Calculated properties

θ-CuAl2 with Zn substituted on Al sites at the (112)[1-10] symmetric tilt grain boundary, one solute atom per 0.83 nm²
functional: GGA-PBEsol
remark: not checked against measurements
E_seg at the most stable segregation site, relative to a substitutional site in bulk CuAl2 (negative if bound): -0.32 eV

Mn substituting for Cu at the coincidence interface of Al-terminated θ-CuAl2(001) with O-terminated α-quartz SiO2(0001), substituting for Cu 2.1 Å from the interface plane, one solute atom per 1.08 nm², matched at 3:5 surface cells, rotated by 15°, SiO2 strained by 3.5% and -0.4%
functional: r²SCAN
remark: not checked against measurements; an idealized interface, with no sites tried inside the SiO2; the partner has distorted
segregation energy relative to a substitutional site in bulk CuAl2 (negative = favorable segregation): -0.04 eV

Al substituting for Cu at the metastable form of the coincidence interface of Al-terminated θ-CuAl2(001) with N-terminated WC-type TaN(0001), substituting on the most open Cu site, one antisite atom per 1.08 nm², matched at 3:15 surface cells, rotated by 15°, TaN strained by 0.1% and -3.7%
functional: r²SCAN
remark: not checked against measurements; an idealized interface, with no sites tried inside the TaN; the clean interface may be only metastable; a lower structure may exist
segregation energy relative to a substitutional site in bulk CuAl2 (negative = favorable segregation): -0.90 eV

Cu substituting for Al at the coincidence interface of Al-terminated θ-CuAl2(001) with Ti(0001), substituting for Al 0.8 Å from the interface plane, one antisite atom per 1.08 nm², matched at 3:15 surface cells, rotated by 15°, Ti strained by 0.1% and -3.6%
functional: r²SCAN
remark: not checked against measurements; an idealized interface, with no sites tried inside the Ti; the partner has distorted; may not be fully relaxed; the host has moments that may be an artifact; the interface was relaxed in a higher electronic state
segregation energy relative to a substitutional site in bulk CuAl2 (negative = favorable segregation): -0.32 eV